| formula | space group | system | method | V/N [Å3/atom] |
|---|---|---|---|---|
| Y6C3Se2S | No. 12 | 3 GPa | DFT-PBEsol | 19 |
| NbMo4Si | Amm2 | -1% uniaxial strain along [001] | BEEF-vdW | 16 |
| K3Mg2BiO6 | C2/m | - | SevenNet-l3i5 (machine-learned potential) | 14 |
| ScO2 | C2/m | -1.5% uniaxial strain along [100] | PET-OMat-S+D3(BJ) (machine-learned potential) | 11 |